With PBE+D3(BJ), we obtain for As substituting for S (next to 3 W) in WMoS4 (P-6m2) (under -3% of biaxial strain in the (0001) plane, 6.25% As) an a of 3.056 Å, a length of lattice vector c of 12.23 Å, a doped-site bond distance d_avg, averaged over the 3 nearest neighbours of 2.566 Å and a change in cell volume per atom of 0.074 %.